Computed values

formula  space group  system  method  result
IrPt2Al4  C2/m  -  r²SCAN  density of states within about 0.4 eV of the Fermi level 0.136 states/eV per atom
AlO4V  No. 216  Ti_V, with 12.5% titanium  r²SCAN  net spin moment of the cell 1 μB; largest spin moment on one atom 0.168 μB
CuO8P2Zn2  No. 2  -  PBEsol+U  largest spin moment on one atom 0.683 μB
Co3Ni3Si4  No. 25  -  PBEsol  density of states within about 0.4 eV of the Fermi level 0.733 states/eV per atom; spin polarisation near the Fermi level -17.76 %; largest spin moment on one atom 0.626 μB